c-In2O3, complex of hydrogen in an interstitial position and a vacant indium site, charge -1, spin 1/2, on the In site with 6 O at a mean 2.19 Å, about C1 symmetry, nucleus: In with 6 O at 2.06 to 2.29 Å, 2.29 Å from the atom with the most spin / hybrid DFT (HSE06) (remark: this charge is never the stable one; the isotropic part lacks core polarization) / isotropic part of the ¹¹⁵In hyperfine interaction -53.8 MHz / anisotropic ¹¹⁵In hyperfine interaction constant b (A∥ = a + 2b) -2.07 MHz